formula  symmetry  method  result  lab value
Ca7Fe2O9  Imm2  r2SCAN+U  calculated minimum direct band gap 2.16 eV  -
Y2CBr2  R-3m, no. 166  DFT-HSE06  calculated minimum direct band gap 1.66 eV  -
Rb3Y3Te2S4  P-3m1  DFT-HSE06  calculated minimum direct band gap 2.15 eV  -
Tc2BiKO6  R3, no. 146  DFT-HSE06  calculated minimum direct band gap 2.57 eV  -
calcium hydride iodide (CaHI)  P4/nmm, no. 129  DFT-HSE06  calculated minimum direct band gap 4.41 eV  -
SrKSb  P6_3/mmc, no. 194  optB86b-vdW  calculated minimum direct band gap 0.58 eV  -
gadolinium titanium tantalate (GdTiTaO6)  P312, no. 149  DFT-r2SCAN  calculated minimum direct band gap 3.88 eV  -
Li3Zn2B3O8  Amm2, no. 38  DFT-HSE06  calculated minimum direct band gap 5.52 eV  -
Sr2CmTaO6  P21  DFT-HSE06  calculated minimum direct band gap 5.80 eV  -
clinopyroxene TiNaSi2O6  -  DFT-HSE06  calculated minimum direct band gap 2.82 eV  -
ScTeCl  Pmmn, no. 59  DFT-HSE06  calculated minimum direct band gap 1.37 eV  -
OsReBr6  P-31m  DFT-r2SCAN  calculated minimum direct band gap 0.24 eV  -
CuYSrH6  I4mm, no. 107  r2SCANh  calculated minimum direct band gap 0.48 eV; ρ_calc 4.57 g/cm3  -
CsCl-type barium sulphide  -  DFT-HSE06  calculated minimum direct band gap 2.55 eV  BaS (phase not stated): smallest direct gap 3.94 eV (2 K, at X)
Mg3NF3  Pm-3m, no. 221  DFT-HSE06  calculated minimum direct band gap 5.41 eV  -
KNa2BP2  I4/mmm  DFT-HSE06  calculated minimum direct band gap 2.47 eV  -
Nb3Ra2KO10  P1, no. 1  DFT-HSE06  calculated minimum direct band gap 3.94 eV; calculated band gap including spin-orbit coupling 3.34 eV; ρ_calc 6.48 g/cm3; signed distance to the hull of all other phases (positive above) 16 meV per atom  -
K2Ag2SnS4  Fddd  DFT-HSE06  calculated minimum direct band gap 2.58 eV  -
lithium rhenate(VII) (LiReO4)  F-43m, no. 216  DFT-HSE06  calculated minimum direct band gap 6.15 eV  -
barium carbonate (BaCO3)  Fm-3m, no. 225  DFT-HSE06  calculated minimum direct band gap 5.88 eV; ρ_calc 2.62 g/cm3; signed distance to the hull of all other phases (positive above) 195 meV per atom  BaCO3 (Pnma): density 4.29 g/cm³ (293 K)
NbLa2LiO6  P2_1/c, no. 14  DFT-HSE06  calculated minimum direct band gap 5.17 eV  -
lithium orthogermanate (Li4GeO4)  P-42_1c, no. 114  DFT-r2SCAN  calculated minimum direct band gap 4.80 eV  -
CrCuCl4F  C2/c, no. 15  r2SCAN+U  calculated minimum direct band gap 1.39 eV  -
EuHfO3  Pm-3m  r2SCAN+rVV10  calculated minimum direct band gap 0.72 eV  -
NaLiBa2F6  Cmc21  DFT-HSE06  calculated minimum direct band gap 8.23 eV  -
molybdenum(III) fluoride (MoF3)  Pnma, no. 62  DFT-HSE06  calculated minimum direct band gap 4.01 eV; ρ_calc 4.12 g/cm3  MoF3 (hexagonal, R-3c): density 4.64 g/cm³ (298 K)
As2SeS  P1, no. 1  DFT-HSE06  calculated minimum direct band gap 1.74 eV  -
HgCuSi2O6  Imma, no. 74  DFT-r2SCAN  calculated minimum direct band gap 2.39 eV  -
NbLi2NaO4  P3_121, no. 152  DFT-HSE06  calculated minimum direct band gap 6.34 eV; ρ_calc 3.19 g/cm3; signed distance to the hull of all other phases (positive above) 31 meV per atom  -
LiNbN2  Fdd2  DFT-HSE06  calculated minimum direct band gap 1.62 eV  -
AlAsO4  I41md  DFT-PBE  calculated minimum direct band gap 0.73 eV  -
PoSe2  C2/m, no. 12  r2SCAN+D4  calculated minimum direct band gap 0.97 eV  -